Computed values

At the DFT (r2SCAN) level, Ti2N on AlGaN2(000-1) shows an interfacial energy σ of -0.01 J/m^2.

According to DFT (r2SCAN), the AuZn–diamond(001) interface has an interfacial energy σ of 4.26 J/m^2.